First-principles data

Formula  Space group  Case  Functional  Remark  Result
bixbyite In2O3  Ia-3  Zn on In's site next to interstitial H, on the In site with 6 O neighbours at a mean 2.19 Å, net spin 1 μB at charge +1 and 0 μB at charge 0, in a metastable form at charge 0  r²SCAN  the host also self-traps holes; such energies were too low in their lab check  vertical photoionization energy (hole release from charge +1) 0.65 eV
monoclinic HfO2  P21/c  vacancy of Hf next to a vacancy of O, on the O site with 3 Hf neighbours at a mean 2.08 Å, net spin 0 μB at charge -2 and 1 μB at charge -3, in a metastable form at charge -2  DD-r²SCAN  such values missed their lab check  vertical photoionization energy (electron release from charge -3) 2.46 eV
ordered Hf0.5Zr0.5O2  Pc  Sb dopant on a Hf site (Sb_Hf), spin-polarized, total moment 1 μB at charge state -2 and 0 μB at charge state -3, not the lowest-energy structure but a metastable one at charge state -2  HSE  one charge is never the lowest (negative U); the same atoms are lower as another defect; such energies were too low in their lab check  vertical photoionization energy (electron release from charge -3) 2.15 eV
monoclinic ZrO2  -  Ga dopant on a Zr site (Ga_Zr), spin-polarized, total moment 2 μB at charge state +1 and 1 μB at charge state 0, not the lowest-energy structure but a metastable one at charge state 0  HISS  the same atoms are lower as another defect; the host also self-traps holes; such values missed their lab check  vertical photoionization energy (hole release from charge +1) 2.80 eV
anatase TiO2  -  Mn dopant on a Ti site (Mn_Ti), net spin moment: 4 μB for charge -1, 5 μB for charge -2  DD-r²SCAN  a lower electronic state was found; such values missed their lab check  vertical photoionization energy (electron release from charge -2) 2.16 eV
beta-Ga2O3  C2/m  H–O complex (H_i–O_i), net spin moment: 1 μB for charge +2, 0 μB for charge +1  DD-r²SCAN  the pair isn't bound at some charges; the host also self-traps holes; such values missed their lab check  vertical photoionization energy (hole release from charge +2) 3.39 eV
antiferrodistortive SrTiO3  -  Mn dopant on a Ti site (Mn_Ti), net spin moment: 3 μB for charge 0, 4 μB for charge -1  DD-r²SCAN  depends on the cell's size; may include a distortion of the host itself; such values missed their lab check  vertical photoionization energy (electron release from charge -1) 2.69 eV; vertical emission energy if radiative (hole capture at charge -1) 1.06 eV
theta-Al2O3  -  H in an interstitial position (H_i), net spin moment: 0 μB for charge +1, 1 μB for charge 0  r²SCAN  one charge is never the lowest (negative U); such energies were too low in their lab check  vertical photoionization energy (electron release from charge 0) 5.14 eV; vertical emission energy if radiative (hole capture at charge 0) 0.43 eV
zinc-blende Si0.5Ge0.5  -  B–vacancy complex (B_Si–v_Si), ordered alloy, total magnetic moment 1 μB for q = -2 and 0 μB for q = -3  DD-r²SCAN  the spin is unsure; the same atoms are lower as another defect; a lower electronic state was found; the pair isn't bound at some charges; such values missed their lab check  vertical photoionization energy (electron release from charge -3) 0.21 eV; vertical emission energy if radiative (hole capture at charge -3) 0.88 eV
diamond cubic Si  -  S–F complex (S_Si–F_i), net spin moment: 0 μB for charge +1, 1 μB for charge 0  HISS  it has rearranged away from the named sites; such values missed their lab check  vertical photoionization energy (electron release from charge 0) 0.06 eV; vertical emission energy if radiative (hole capture at charge 0) 1.36 eV; vertical photoionization energy (hole release from charge +1) 1.39 eV